Calculated properties

crystal & space group & case & theory & remark & result & measured \\
\hline
zeta-niobium pentoxide & - & Pt at the Nb position, 1 in 8 & TASK & doubtful & computed widest gap near the Fermi level 1.443 eV & undoped Nb2O5 (U3O8 type): band gap 3.3 eV \\
BrClRbTl & No. 123 & neutral Br self-interstitial, 32-atom cell & HSE06 & - & computed widest gap near the Fermi level 3.025 eV; computed gap between filled and empty levels 0.000 eV & - \\
stibnite Sb2S3 & Pnma & - & MN12-SX & - & computed widest gap near the Fermi level 1.941 eV; computed gap between filled and empty levels 1.941 eV & band gap 1.7 eV (orthorhombic, 300 K) \\
stannite CuInS$_{4}$Zn$_{2}$ & - & - & evGW0@PBEsol & - & computed widest gap near the Fermi level 1.596 eV; computed gap between filled and empty levels 1.596 eV & - \\
thortveitite-type In2Ge2O7 & C2/m & Ru substituting for In, 1 in 6 & HSE06 & doubtful & computed widest gap near the Fermi level 1.758 eV & undoped In2Ge2O7 (C2/m): band gap 4.43 eV \\
Ga4AsSb3 & P-4m2 & neutral Cu interstitial, 32-atom cell & HSE06 & - & computed widest gap near the Fermi level 0.505 eV; computed gap between filled and empty levels 0.000 eV & undoped GaAs0.25Sb0.75 (alloy, F-43m): band gap 0.68 eV (polycrystal, 300 K, optical) \\
AgCl$_{3}$Mg & No. 162 & Cu at the Mg position, 1 in 6 & DD-r2SCANH & doubtful & computed widest gap near the Fermi level 4.073 eV & - \\
CsRbHgTe & F-43m & - & HSE06 & - & computed widest gap near the Fermi level 2.472 eV; computed gap between filled and empty levels 2.472 eV & - \\
ordered Mg$_{0.4}$Cd$_{0.6}$S & No. 44 & neutral missing S atom (next to 3 Cd and 1 Mg), 30-atom cell & r2SCAN+D3(BJ) & - & computed widest gap near the Fermi level 2.426 eV; computed gap between filled and empty levels 2.426 eV & - \\
CsH$_{3}$Na$_{2}$ & No. 71 & Li at the Na position, 1 in 18 & DD-RSH-CAM & - & computed widest gap near the Fermi level 5.304 eV; computed gap between filled and empty levels 5.304 eV & - \\
Mg3HgZn2Te6 & P3m1 & neutral Te vacancy (site 3 of 6), 36-atom cell & HSE06 & - & computed widest gap near the Fermi level 1.379 eV; computed gap between filled and empty levels 1.379 eV & - \\
H$_{6}$Mg$_{2}$Sr & No. 123 & - & evGW0@r2SCAN & - & computed widest gap near the Fermi level 5.115 eV; computed gap between filled and empty levels 5.115 eV & - \\